{"formula": "HF2⁻-mediated Si–N bond breaking in the Si(NH2)F2-N(SiH3)2 cluster model of silicon nitride in water", "case": "explicit solvation by 3 further H2O, 1 mol dm⁻³ etchant, by an associative mechanism", "xc": "ωB97M-V/SMD//B3LYP-D4", "remark": "this method missed its lab check", "Gibbs energy change ΔG for forming the prereaction complex from the separated reactants at 25 °C [kJ mol⁻¹]": 28.1, "Gibbs free energy of the first transition state (Si-F bond formation) relative to the separated reactants at 25 °C [kJ mol⁻¹]": 29.8, "Gibbs free energy of the first intermediate (adduct) relative to the separated reactants at 25 °C [kJ mol⁻¹]": -6.1, "Gibbs free energy of TS2 (2 H transfers) relative to the separated reactants at 25 °C [kJ mol⁻¹]": 7.7, "G(INT2, adduct) − G(separated reactants) at 25 °C [kJ mol⁻¹]": -34.2, "ΔG(TS3, Si–O formation) vs. separated reactants at 25 °C [kJ mol⁻¹]": -9.2}
{"formula": "the aqueous cleavage of the Si-O bond of Si(OH)F2-OSiH3 (a cluster model of SiO2) by HF with H3PO4", "case": "3 further explicit waters, etchant at 1 mol/L, its parts already together, associative path", "xc": "ωB97M-V/SMD//B3LYP-D4", "remark": "this method missed its lab check", "Gibbs energy change ΔG for forming the prereaction complex from the separated reactants at 25 °C [kJ mol⁻¹]": 14.5, "free energy of TS1 (Si–F formation with H transfer) relative to the isolated reactants at 25 °C [kJ mol⁻¹]": 36.7, "Gibbs free energy of the first intermediate (adduct) relative to the separated reactants at 25 °C [kJ mol⁻¹]": 15.6, "G(INT2, adduct) − G(separated reactants) at 25 °C [kJ mol⁻¹]": 46.0, "Gibbs energy ΔG of the post-reactive complex relative to the reactants at infinite separation (25 °C) [kJ mol⁻¹]": 23.9}
{"formula": "aqueous reaction of HCl with the Al-silicate model cluster [Al(OH)3-OSi(OH)3]⁻ to break the Al-O bond", "case": "3 more waters included explicitly, 1 mol dm⁻³ etchant with its components already associated, metal first takes up the new ligand", "xc": "ωB97M-V/C-PCM//B3LYP-D4", "remark": "this method missed its lab check; includes the metal's uptake of water; the metal may hold too few waters; forms with a further bridge, which can be much lower, were left out", "Gibbs energy change ΔG for forming the prereaction complex from the separated reactants at 25 °C [kJ mol⁻¹]": -48.2, "free energy of TS1 (Al–Cl formation with H transfer) relative to the isolated reactants at 25 °C [kJ mol⁻¹]": -3.0, "G_rel of the intermediate after coordination of a new non-water ligand to the metal and before bond cleavage (25 °C, reference: separated reactants) [kJ mol⁻¹]": -17.1, "relative free energy of TS2 at 25 °C (Al-O cleavage, separated reactants taken as zero) [kJ mol⁻¹]": -2.5, "Gibbs energy ΔG of the post-reactive complex relative to the reactants at infinite separation (25 °C) [kJ mol⁻¹]": -12.5}
{"formula": "aqueous-phase Si–N bond scission by F⁻/NH4⁺ in the SiN_x model cluster Si(OH)3-N(SiH3)2", "case": "microsolvated by 3 additional H2O, c(preassociated etchant) = 1 mol/L, associative path", "xc": "PBE0-D3(BJ)/SMD//B3LYP-D4", "remark": "this method missed its lab check", "Gibbs energy change ΔG for forming the prereaction complex from the separated reactants at 25 °C [kJ mol⁻¹]": 11.1, "Gibbs free energy of the first transition state (Si-F bond formation) relative to the separated reactants at 25 °C [kJ mol⁻¹]": 41.3, "Gibbs free energy of the first intermediate (adduct) relative to the separated reactants at 25 °C [kJ mol⁻¹]": 24.3, "free energy of the hydrogen-transfer transition state TS2 with respect to the isolated reactants at 25 °C [kJ mol⁻¹]": 56.5, "G(INT2, adduct) − G(separated reactants) at 25 °C [kJ mol⁻¹]": 44.5, "G(TS3, Si-N breaking + H transfer) − G(separated reactants) at 25 °C [kJ mol⁻¹]": 49.7}
{"formula": "breaking of the Si-O bond in a cluster model of SiO2, Si(OH)3-OSi(OH)F2, on reaction with F⁻ in the aqueous phase", "case": "explicit solvation by 3 further H2O, 1 mol dm⁻³ etchant, by an associative mechanism", "xc": "LC-ωPBE-D3(BJ)/SMD//B3LYP-D4", "remark": "this method missed its lab check", "Gibbs energy change ΔG for forming the prereaction complex from the separated reactants at 25 °C [kJ mol⁻¹]": -4.2, "Gibbs free energy of the first transition state (Si-F bond formation) relative to the separated reactants at 25 °C [kJ mol⁻¹]": 37.5, "relative Gibbs energy of the intermediate adduct (25 °C, separated reactants taken as zero) [kJ mol⁻¹]": 5.8, "relative free energy of TS2 at 25 °C (Si-O cleavage, separated reactants taken as zero) [kJ mol⁻¹]": 39.6, "Gibbs energy ΔG of the post-reactive complex relative to the reactants at infinite separation (25 °C) [kJ mol⁻¹]": 11.7}
{"formula": "rupture of the silicon–oxygen bond of the low-k organosilicate model compound Si(CH3)2(OH)-OH by HF in an aqueous medium", "case": "explicit solvation by 3 further H2O, 1 mol dm⁻³ etchant, by an associative mechanism", "xc": "ωB97M-V/C-PCM//B3LYP-D4", "remark": "this method missed its lab check", "Gibbs energy change ΔG for forming the prereaction complex from the separated reactants at 25 °C [kJ mol⁻¹]": 17.8, "Gibbs energy change at 25 °C on going from the separated reactants to transition state 1 (Si-F formation accompanied by 3 H transfers) [kJ mol⁻¹]": 96.5, "relative Gibbs energy of the intermediate adduct (25 °C, separated reactants taken as zero) [kJ mol⁻¹]": 87.9, "Gibbs energy ΔG of the post-reactive complex relative to the reactants at infinite separation (25 °C) [kJ mol⁻¹]": -6.6}
{"formula": "the aqueous cleavage of the Si-N bond of Si(NHSiH3)2F-NHSiH3 (a cluster model of silicon nitride) by OH⁻", "case": "3 further explicit waters, etchant at 1 mol/L, associative path", "xc": "ωB97M-V/C-PCM//B3LYP-D4", "remark": "this method missed its lab check", "Gibbs energy change ΔG for forming the prereaction complex from the separated reactants at 25 °C [kJ mol⁻¹]": 27.8, "free energy of TS1 (Si–O formation with H transfer) relative to the isolated reactants at 25 °C [kJ mol⁻¹]": 48.0, "Gibbs free energy of the first intermediate (adduct) relative to the separated reactants at 25 °C [kJ mol⁻¹]": -18.0, "G(INT2, adduct) − G(separated reactants) at 25 °C [kJ mol⁻¹]": 18.4, "G(TS3, Si-N breaking + H transfer) − G(separated reactants) at 25 °C [kJ mol⁻¹]": 21.1, "Gibbs energy ΔG of the post-reactive complex relative to the reactants at infinite separation (25 °C) [kJ mol⁻¹]": -35.1}
{"formula": "the aqueous oxidation of the Ge-Si bond of Ge(OH)3-SiH3 (a cluster model of SiGe) by HO2⁻", "case": "3 further explicit waters, etchant at 1 mol/L, multistep oxidation", "xc": "ωB97M-V/SMD//B3LYP-D4", "remark": "this method missed its lab check", "Gibbs energy change ΔG for forming the prereaction complex from the separated reactants at 25 °C [kJ mol⁻¹]": -0.7, "Gibbs free energy of the first transition state (Si-O bond formation) relative to the separated reactants at 25 °C [kJ mol⁻¹]": 13.6, "IM1 Gibbs energy minus the sum of the isolated reactant Gibbs energies (bond unbroken, T = 25 °C) [kJ mol⁻¹]": -2.6, "relative free energy of TS2 at 25 °C (Ge-Si cleavage, separated reactants taken as zero) [kJ mol⁻¹]": 3.9, "Gibbs free energy of the second intermediate (bond cleaved, nothing in its place) relative to the separated reactants at 25 °C [kJ mol⁻¹]": -58.7, "ΔG‡ of TS3 for Si–O formation with H transfer at 25 °C, measured from the separated reactants [kJ mol⁻¹]": -22.6}
{"formula": "the aqueous cleavage of the Si-Cl bond of SiH2(SiH3)-Cl (a cluster model of silicon after a halogen's etch) by OH⁻", "case": "3 further explicit waters, etchant at 1 mol/L, direct path with no adduct", "xc": "PBE0-D3(BJ)/SMD//B3LYP-D4", "remark": "this method missed its lab check", "Gibbs energy change ΔG for forming the prereaction complex from the separated reactants at 25 °C [kJ mol⁻¹]": 31.3, "Gibbs energy ΔG of the post-reactive complex relative to the reactants at infinite separation (25 °C) [kJ mol⁻¹]": -81.1}
{"formula": "Ge–H bond rupture by H2O attack on the Ge model cluster Ge(GeH3)2(OH)–H in liquid water", "case": "in neat water with 3 additional explicit waters, direct route without adduct formation", "xc": "PBE0-D3(BJ)/SMD//B3LYP-D4", "remark": "this method missed its lab check", "Gibbs energy change ΔG for forming the prereaction complex from the separated reactants at 25 °C [kJ mol⁻¹]": 9.1, "ΔG‡ vs. separated reactants (Ge–O formation, Ge–H cleavage, 3 H transfers, 25 °C) [kJ mol⁻¹]": 147.9, "Gibbs energy ΔG of the post-reactive complex relative to the reactants at infinite separation (25 °C) [kJ mol⁻¹]": 1.0}
{"formula": "rupture of the Ge–Si linkage of Ge(SiH3)(OH)2-SiH3 (a molecular model of SiGe) on attack by HF together with CH3COOH in water", "case": "microsolvated by 3 additional H2O, c(preassociated etchant) = 1 mol/L, associative path", "xc": "LC-ωPBE-D3(BJ)/SMD//B3LYP-D4", "remark": "this method missed its lab check", "Gibbs energy change ΔG for forming the prereaction complex from the separated reactants at 25 °C [kJ mol⁻¹]": 24.4, "Gibbs energy change at 25 °C on going from the separated reactants to transition state 1 (Ge-F formation accompanied by 2 H transfers) [kJ mol⁻¹]": 72.3, "relative Gibbs energy of the intermediate adduct (25 °C, separated reactants taken as zero) [kJ mol⁻¹]": 48.2, "Gibbs free energy of TS2 (Ge–Si bond cleavage with H transfer) relative to the separated reactants at 25 °C [kJ mol⁻¹]": 150.0, "Gibbs energy ΔG of the post-reactive complex relative to the reactants at infinite separation (25 °C) [kJ mol⁻¹]": -13.2}
{"formula": "the aqueous cleavage of the Al-O bond of Al(OH)2(H2O)-OSi(OH)3 (a cluster model of a silicate of Al) by two HF", "case": "3 further explicit waters, etchant at 1 mol/L, its parts already together, a path on which the metal first binds the new group", "xc": "PBE0-D3(BJ)/SMD//B3LYP-D4", "remark": "this method missed its lab check; includes the metal's uptake of water; the metal may hold too few waters; forms with a further bridge, which can be much lower, were left out", "Gibbs energy change ΔG for forming the prereaction complex from the separated reactants at 25 °C [kJ mol⁻¹]": -34.2, "free energy of TS1 (Al–F formation with H transfer) relative to the isolated reactants at 25 °C [kJ mol⁻¹]": -1.3, "ΔG of the first intermediate (bond unbroken, new non-aqua ligand on the metal) vs. separated reactants at 25 °C [kJ mol⁻¹]": -64.9, "ΔG of TS2 vs. separated reactants (Al–F formation, 25 °C) [kJ mol⁻¹]": -25.0, "second-intermediate free energy referenced to the free reactants (bond not yet broken, entering group other than water bonded to the metal, 25 °C) [kJ mol⁻¹]": -82.3, "ΔG‡ of TS3 (step with 2 H transfers) with respect to the separated reactants at 25 °C [kJ mol⁻¹]": -47.9}
{"formula": "aqueous cleavage of the Si-O bond of Si(OPO(OH)2)(OSiH3)2-OSiH3 (a cluster model of SiO2) by water", "case": "extra explicit H2O: 3, medium: pure water, mechanism: associative", "xc": "ωB97M-V/C-PCM//B3LYP-D4", "remark": "this method missed its lab check", "Gibbs energy change ΔG for forming the prereaction complex from the separated reactants at 25 °C [kJ mol⁻¹]": -19.6, "Gibbs free energy of the first transition state (Si-O bond formation) relative to the separated reactants at 25 °C [kJ mol⁻¹]": 25.3, "Gibbs free energy of the first intermediate (adduct) relative to the separated reactants at 25 °C [kJ mol⁻¹]": 24.4, "free energy of the hydrogen-transfer transition state TS2 with respect to the isolated reactants at 25 °C [kJ mol⁻¹]": 32.0, "G(INT2, adduct) − G(separated reactants) at 25 °C [kJ mol⁻¹]": 29.9, "free energy of adduct intermediate IM3 with respect to the isolated reactants at 25 °C [kJ mol⁻¹]": 40.4}
{"formula": "breaking of the Zr-O bond in a cluster model of ZrO2, Zr(OH)2F-OZr(OH)3, on reaction with F⁻ in the aqueous phase", "case": "3 additional explicit waters, etchant concentration 1 mol/L, via initial coordination of the entering group to the metal", "xc": "LC-ωPBE-D3(BJ)/SMD//B3LYP-D4", "remark": "this method missed its lab check; includes the metal's uptake of water; the metal may hold too few waters; forms with a further bridge, which can be much lower, were left out", "Gibbs energy change ΔG for forming the prereaction complex from the separated reactants at 25 °C [kJ mol⁻¹]": -30.6, "free energy of TS1 (Zr–F formation with H transfer) relative to the isolated reactants at 25 °C [kJ mol⁻¹]": -17.3, "G_rel of the intermediate after coordination of a new non-water ligand to the metal and before bond cleavage (25 °C, reference: separated reactants) [kJ mol⁻¹]": -108.4, "relative free energy of TS2 at 25 °C (Zr-O cleavage, separated reactants taken as zero) [kJ mol⁻¹]": -50.8, "Gibbs energy ΔG of the post-reactive complex relative to the reactants at infinite separation (25 °C) [kJ mol⁻¹]": -61.2}
{"formula": "the aqueous oxidation of the Si-H bond of Si(OSiH3)3-H (a cluster model of silicon's native oxide) by H2O2 with NH3", "case": "3 further explicit waters, etchant at 1 mol/L, its parts already together, multistep oxidation", "xc": "ωB97M-V/SMD//B3LYP-D4", "remark": "this method missed its lab check", "Gibbs energy change ΔG for forming the prereaction complex from the separated reactants at 25 °C [kJ mol⁻¹]": 35.8, "Gibbs free energy of the first transition state (Si-O bond formation) relative to the separated reactants at 25 °C [kJ mol⁻¹]": 66.5, "relative Gibbs energy of the intermediate adduct (25 °C, separated reactants taken as zero) [kJ mol⁻¹]": 33.3, "ΔG‡ of TS2 measured from the separated reactants at 25 °C (H–O formation with Si–H and O–O scission) [kJ mol⁻¹]": 91.0, "Gibbs energy ΔG of the post-reactive complex relative to the reactants at infinite separation (25 °C) [kJ mol⁻¹]": -434.2}
{"formula": "the aqueous cleavage of the Ge-Ge bond of GeH(GeH3)(SiH3)-GeH3 (a cluster model of SiGe) by HF2⁻", "case": "3 further explicit waters, etchant at 1 mol/L, direct path with no adduct", "xc": "ωB97M-V/C-PCM//B3LYP-D4", "remark": "this method missed its lab check", "Gibbs energy change ΔG for forming the prereaction complex from the separated reactants at 25 °C [kJ mol⁻¹]": 42.2, "Gibbs energy of the transition state relative to the separated reactants (Ge-F forms, Ge-Ge breaks and H transfer, 25 °C) [kJ/mol]": 158.4, "Gibbs energy ΔG of the post-reactive complex relative to the reactants at infinite separation (25 °C) [kJ mol⁻¹]": 51.0}